Computed values

Crystal	Case	Functional	Remark	dTS(C-H), breaking bond [Å]	Imaginary frequency of the transition state (magnitude, rigid slab) [1/cm]	net Bader charge of the adsorbate at the transition state [e]	Zero-point energy correction to the forward activation energy [eV]
the reaction Rh(acac)(cod)* → Rh(cyclo[CCH2CH2CHCHCH2CH2CH])(acac)* + H* on Rh(211) precovered with 7.9 NH per nm²	1.78 nm² cell, acac: acetylacetonate, cod: 1,5-cyclooctadiene	rev-vdW-DF2	the surface itself rearranges; the layer rearranges into a higher form than its reference, and a lower one may exist	1.43	539	-0.29	-0.20
CH3CH(CH3)OH(a) → CH3C(CH3)OH(a) + H(a) on the Ru(0001) surface with a preadsorbed fluorine density of 11.8 atoms/nm²	slab cell with a surface area of 1.02 nm²	rev-vdW-DF2	the barrier may be too high, as the path starts above the reactants' lowest state; the barrier may be too low, as DFT didn't follow the whole path	1.53	544	0.50	-0.16
elementary step Ir(CH2CHCH2)3* → Ir(CH2CHCH2)2(CH2CCH2)* + H* on CH2CHCH2-covered Ir(111) with 1.9 preadsorbed CH2CHCH2 per nm²	slab cell with a surface area of 1.61 nm²	rev-vdW-DF2	-	1.25	73	-0.04	-0.08